Calculated properties

## Si0.5Ge0.5(100)-(2×1), with one H on each dimer atom, etch step (*Ge)2(*SiH)GeH + I(g) → (*Ge)2(*SiH)Ge• + HI(g) (I• taking H), 1.22 nm² cell
RPBE//r2SCAN+rVV10 results
remark: not checked against measurements; one random arrangement of the alloy; without the halogen atom's spin-orbit coupling
adsorption energy before reaction (negative if bound): -0.41 eV

## OH-terminated α-cristobalite SiO2(101), 4.9 single SiOH/nm², reaction O-ZnMe* + H → O-Zn(CH2)* + H2 (hydrogen abstraction by a radical; following O-H* + ZnMe2 → O-ZnMe* + CH4; the grafted Zn is bonded to one O of the surface), 1.63 nm² surface cell
ωB97M-V//r2SCAN+rVV10 with a CCSD(T) cluster correction results
remark: not checked against measurements
adsorption energy before reaction (negative if bound): 0.01 eV
reaction energy (from the separated reactants to the separated products): -0.05 eV
reaction energy (from the separated reactants to the adsorbed products, before desorption): -0.15 eV
desorption energy of the gaseous product: 0.10 eV

## otherwise H-covered Ge(001)-2×1, reaction Ga(C2H5)3(g) → Ga(C2H5)2* + C2H5* (dissociative adsorption) at the two atoms of one dimer (bare Ge and bare Ge), 2.56 nm² cell
HSE06-D3(BJ)//r2SCAN+rVV10 results
remark: not checked against measurements
adsorption energy before reaction (negative if bound): -1.12 eV
reaction energy (from the separated reactants to the product): -2.69 eV

## otherwise H-terminated Si(001)-(2×1), reaction Ga(CH3)3(g) → Ga(CH3)2* + CH3* (dissociative adsorption) at neighbouring atoms of two dimers in one row (bare Si and bare Si), 2.36 nm² surface cell
r2SCAN+rVV10 results
remark: not checked against measurements
adsorption energy before reaction (negative if bound): -0.73 eV
reaction energy (from the separated reactants to the product): -3.00 eV